Simulation summary

r2SCAN+rVV10 gives DyKMnSe3 (Cmcm) an E_f of -1.7 eV/atom.
r2SCAN+rVV10 gives C19H14O3 (P-1) an E_f of -0.1 eV/atom.
r2SCAN meta-GGA predicts that MnMo2NSn (P4/mmm) has an absolute value of eQV_zz/h at the nitrogen nucleus of 0.585 MHz and a N NQR frequency ν_NQR (highest line) of 0.438 MHz.
r2SCAN meta-GGA predicts that Fe3Ir (Fm-3m) has a shear modulus of 94.1 GPa, a Young modulus of 247 GPa, a Poisson's ratio ν of 0.31, a density of 11.7 g cm⁻³, a bulk modulus (K) of 222 GPa and a universal anisotropic index of 0.37.
r2SCAN meta-GGA predicts that TiV2Pt (Ama2) has an electric field gradient (EFG) Vzz at titanium nuclei of 2.80 ×10²¹ V/m², a Ti-site field-gradient asymmetry parameter of 0.22, an absolute value of eQV_zz/h at the titanium nucleus of 16.7 MHz and a Ti NQR frequency ν_NQR (highest line) of 3.56 MHz.
r2SCAN meta-GGA gives CaIn2Rh2 (P4/mbm) a number of 4d electrons per rhodium atom in filled states of 8.6, an occupied Rh 4d band centre relative to EF of -2.13 eV, a number of 5s electrons per indium atom in filled states of 1.1, an occupied In 5s band centre relative to EF of -6.33 eV, a number of 5p electrons per indium atom in filled states of 2.2 and an occupied In 5p band centre relative to EF of -3.23 eV.
r2SCAN meta-GGA gives Ge4Li4Nd3 (Immm) an average Bader charge of Li of 0.83 e, an average Bader charge of Nd of 1.42 e and an average Bader charge of Ge of -1.90 e.
r2SCAN meta-GGA gives Ca2Au6Ge (P-3m1) a volume-specific absorption cross-section σ_abs/V of a small sphere in H₂O (400–700 nm) of 23 μm²/μm³ and a volume-specific absorption cross-section σ_abs/V of a small sphere in H₂O (700–1350 nm) of 4.0 μm²/μm³.
r2SCAN+rVV10 predicts that BiISr2 (R-3m) has an electron effective mass for density of states calculations of 0.96 m_e, an effective density of states at the conduction band edge at 300 K of 2.4e+19 cm⁻³, an energy distance from the lowest conduction band to the next of 1.26 eV, a mh of 1.3 m_e, a DOS effective mass m*_DOS (holes) of 2.0 m_e and a NV (300 K) of 7e+19 cm⁻³.
HSE06 hybrid DFT gives FrN2V (Fd-3m) a computed energy gap of 1.2 eV.
r2SCAN meta-GGA predicts that Au2BaGaSn (P4/nmm) has a volume-specific absorption cross-section σ_abs/V of a small sphere in H₂O (400–700 nm) of 23 μm²/μm³ and a volume-specific absorption cross-section σ_abs/V of a small sphere in H₂O (700–1350 nm) of 6.1 μm²/μm³.
r2SCAN meta-GGA gives Ag3Zn13 (Amm2) an E_f of 0.0 eV/atom.